Calculated properties

Co2Ca2GeC in Immm
functional: r2SCAN
per-atom electron population of the occupied C(2p) states: 3.7
band center ε_2p − EF of occupied C states: -3.24 eV

PtCo3 in Pmmm
functional: r2SCAN
magnetisation μ0M: 1.50 T
spin polarization at the Fermi level: -68 %
experimental value: PtCo3 (hexagonal, P63/mmc): saturation magnetisation = 1.382 T

GaZnZr4N2 in P-6m2
functional: r2SCAN
unscreened intraband plasma energy: 2.86 eV
lowest bare plasma energy over all polarisations: 2.36 eV
lowest bulk plasmon energy: 15.34 eV
solar-weighted absorptance of an optically thick sample: 43 %
light transmittance τv of a 10 nm layer: 24 %
spectral extent of optical hyperbolicity: 0.00 eV

C14H13F3O5 in P-1
functional: r2SCAN+rVV10
shortest H–O distance: 0.98 Å
shortest C–H distance: 1.08 Å
shortest C–O distance: 1.21 Å
shortest C–F distance: 1.33 Å
minimum C–C interatomic distance: 1.39 Å

Tl2KRb3F6 in C2/m
functional: r2SCAN
splitting of the top two valence bands: 0.36 eV

ZnAg5Pd6 in Cmmm
functional: r2SCAN
400–700 nm absorption cross section per volume of a sphere in water in the small-particle limit: 21 μm²/μm³
700–1350 nm absorption cross section per volume of a sphere in water in the small-particle limit: 6.8 μm²/μm³

Mo2NbO6 in P4_2nm
functional: r2SCAN+U
average net Bader charge per Nb atom: 2.89 e
average net Bader charge per Mo atom: 2.22 e
average net Bader charge per O atom: -1.22 e

Sn4Au6CaSr3 in R-3m
functional: r2SCAN
plasma frequency ωp: 3.34 eV
rms Fermi velocity ⟨v_F²⟩^(1/2): 5.36 ×10⁵ m/s
product of electrical resistivity ρ and carrier mean free path λ: 25.7 ×10⁻¹⁶ Ω m²
smallest intraband plasma frequency: 2.52 eV
Drude plasma energy (maximum over directions): 3.68 eV
best-axis ρλ: 21.4 ×10⁻¹⁶ Ω m²

Au2Pd8Se in Imm2
functional: r2SCAN
per-atom electron population of the occupied Pd(4d) states: 9.3
band center ε_4d − EF of occupied Pd states: -2.39 eV
per-atom electron population of the occupied Au(5d) states: 9.7
band center ε_5d − EF of occupied Au states: -3.86 eV
per-atom electron population of the occupied Se(4p) states: 4.0
band center ε_4p − EF of occupied Se states: -6.23 eV

SrGeRuO6 in P-31c
functional: r2SCAN
Pugh's ratio B/G: 2.68
speed of longitudinal sound waves: 5.66 km/s
transverse speed of sound: 2.82 km/s
average acoustic velocity: 3.17 km/s
θ_Debye: 398 K
minimal lattice thermal conductivity (k_min): 1.1 W/(m K)

Nb4RhPt3 in C2/m
functional: r2SCAN
imaginary part of the dielectric constant due to interband transitions at 3 eV: 16
imaginary part of the dielectric constant due to interband transitions at 5 eV: 14

C14H12Cl2N2 in P2_1/c
functional: r2SCAN+rVV10
Cl quadrupolar coupling magnitude: 70.3 MHz
Cl NQR frequency ν_NQR (highest line): 35.3 MHz

AuYSe2 in Ama2
functional: r2SCAN shifted to the HSE06 gap
long-wavelength refractive index: 3.34
optical dielectric constant: 11.1
index of refraction n for 589 nm light: 3.97
long-wavelength birefringence: 0.473
birefringence Δn at 589 nm: 0.973
optical absorption edge at 1 μm⁻¹ (direct transitions only): 1.70 eV

CaCsHCl2 in P4/mmm
functional: r2SCAN+rVV10
shortest Ca–H distance: 2.23 Å
shortest Ca–Cl distance: 2.74 Å
shortest Cs–Cl distance: 3.54 Å

Nb8TaTi2 in C2/m
functional: r2SCAN
imaginary part of the dielectric constant due to interband transitions at 0.5 eV: 176
imaginary part of the dielectric constant due to interband transitions at 0.75 eV: 66
imaginary part of the dielectric constant due to interband transitions at 1 eV: 34
imaginary part of the dielectric constant due to interband transitions at 1.25 eV: 24
imaginary part of the dielectric constant due to interband transitions at 1.5 eV: 19
imaginary part of the dielectric constant due to interband transitions at 2 eV: 14

C3H19NNa2O12P2 in P-1
functional: r2SCAN+rVV10
calculated band-gap energy: 5.07 eV

RuNi2La4 in I-42d
functional: r2SCAN
spectral extent of optical hyperbolicity: 0.00 eV
mean imaginary part of the interband dielectric function from 800 to 2500 nm: 46

GdNiO3 in R-3c
functional: r2SCAN+U
log-log slope of magnetic moment versus volume: 0.25
bulk modulus: 187 GPa

Ga3Pd4Y2Ge in P-4m2
functional: r2SCAN
imaginary part of the dielectric constant due to interband transitions at 0.5 eV: 86
imaginary part of the dielectric constant due to interband transitions at 0.75 eV: 65
imaginary part of the dielectric constant due to interband transitions at 1 eV: 42
imaginary part of the dielectric constant due to interband transitions at 1.25 eV: 27
imaginary part of the dielectric constant due to interband transitions at 1.5 eV: 21
imaginary part of the dielectric constant due to interband transitions at 2 eV: 12

Ir3Zn in I4/mmm
functional: r2SCAN
400–700 nm absorption cross section per volume of a sphere in water in the small-particle limit: 8.8 μm²/μm³
700–1350 nm absorption cross section per volume of a sphere in water in the small-particle limit: 2.7 μm²/μm³

YAP (AlYO3)
functional: r2SCAN
main component Vzz of the EFG tensor at Y: -6.84 ×10²¹ V/m²
Y-site field-gradient asymmetry parameter: 0.32
main component Vzz of the EFG tensor at Al: 0.35 ×10²¹ V/m²
Al-site field-gradient asymmetry parameter: 0.53
Al quadrupolar coupling magnitude: 1.24 MHz
Al NQR frequency ν_NQR (highest line): 0.355 MHz

cubic double perovskite Sr2CdWO6 in Fm-3m
functional: r2SCAN
elastic modulus c11: 249 GPa
elastic modulus c12: 86.7 GPa
elastic modulus c44: 35.4 GPa

Ni2In-type InCu2
functional: r2SCAN
ρλ along the worst axis: 17.1 ×10⁻¹⁶ Ω m²

Ac2PaPuN6 in P21/c
functional: r2SCAN
net magnetization: 0.00 Bohr magnetons per atom

MgVO5P in P-1
functional: r2SCAN+U
G-modulus: 68.1 GPa
tensile modulus: 172 GPa
Poisson's ratio σ: 0.26
density: 3.47 g cm⁻³
bulk modulus: 116 GPa
universal anisotropic index: 0.62

Nb2PtSe2S4 in C2/m
functional: r2SCAN+rVV10
per-atom electron population of the occupied Pt(5d) states: 8.5
band center ε_5d − EF of occupied Pt states: -3.60 eV
per-atom electron population of the occupied Nb(4d) states: 3.9
per-atom electron population of the occupied Se(4p) states: 4.3
band center ε_4p − EF of occupied Se states: -2.92 eV
per-atom electron population of the occupied S(3p) states: 4.4

SnTbCsI6 in P312
functional: r2SCAN+rVV10
remark: 4f levels left out
energy above the ground-state hull: 44 meV/atom
density: 4.38 g cm⁻³
SOC-corrected formation energy: -1.251 eV/atom

Zn5Pd2Sc4 in P2/m
functional: r2SCAN
ρλ along the worst axis: 21.8 ×10⁻¹⁶ Ω m²

Ga3RuNb2 in P6_3/mmc
functional: r2SCAN
per-atom electron population of the occupied Nb(4d) states: 4.2
band center ε_4d − EF of occupied Nb states: -1.99 eV
per-atom electron population of the occupied Ru(4d) states: 7.4
band center ε_4d − EF of occupied Ru states: -2.54 eV
per-atom electron population of the occupied Ga(4s) states: 0.9
band center ε_4s − EF of occupied Ga states: -7.61 eV

C20H22Br2N2O2 in P-1
functional: r2SCAN+rVV10
elastic modulus c24: -3.3 GPa
elastic modulus c25: 1.8 GPa
elastic modulus c26: -3.9 GPa
elastic modulus c34: -1.4 GPa
elastic modulus c35: 2.4 GPa
elastic modulus c36: -2.4 GPa

Zn7Pd4Ba3 in C2/m
functional: r2SCAN
D(EF): 0.42 per eV per atom

SnCs2GeI6 in Fm-3m
functional: r2SCAN+rVV10
formation energy per atom: -0.99 eV/atom